Simulation summary

[r²SCAN-D4//ωB97X-D3(BJ)] gaseous B(tBu)Cl2, name: (tert-butyl)dichloroborane (remark: this method's mean absolute error is over its lab check's limit): VIE = 10.01 eV
[r²SCAN+rVV10//rev-vdW-DF2] Al(CH2CHCH2) on Al/Rh-terminated RhAl(110) (remark: the same calculation in rev-vdW-DF2 missed its lab check): formation energy relative to Al(s), CH4(g) and H2(g) = 1.87 eV
[DFT (r2SCAN)] amorphous InGaZnO4 with a low mass density of 4.75 g cm⁻³, Zn atom (bonded to 4 O; 3.88 Å from the defect) at interstitial H (charge +1; as a hydroxyl; nearest metals In at 2.6 Å, In at 2.6 Å, In at 3.0 Å, Ga at 3.0 Å and Zn at 3.3 Å) (remark: not checked against measurements; a learned potential made the glass; without the cell's charged background, about 0.2 eV higher per unit of positive charge; with the core hole its sign may differ): initial-state ΔBE(Zn 1s) vs. the Zn mean in the defect-free film = -0.05 eV, initial-state contribution to the Zn 1s binding energy shift, referenced to the same atom with no defect present = 0.31 eV
[PBEsol ΔSCF on r²SCAN+rVV10 geometries] α-cristobalite SiO2(101) surface with 4.9 single silanol groups per nm², C atom (in C3H7Cl2HfO; bonded to 3 H and C; one of 2 alike) of the adsorbed product of the step O-HfCl3* + iPrOH → O-HfCl2(OiPr)* + HCl (earlier: HfCl4 binds at O-H and loses Cl as HCl), surface concentration Γ = 0.61 nm⁻² (remark: not checked against measurements; the product may have lower forms): core-level C 1s binding-energy shift (relative to C bonded to 3 H and C in gaseous iPrOH) = -0.59 eV